Computed values

Compound; Case; Method; Remark; ¹⁷O NMR quadrupolar coupling parameter C_Q [MHz]
amorphous InGaZnO4 (cooled at 270 K/ps); O atom (bonded to 2 In and 1 Ga at 1.82 to 2.20 Å), defect-free, quenched sample 4; r²SCAN with semicore states; "such values missed their lab check; a learned potential made the glass; the sign means little, as η is near 1"; 5.04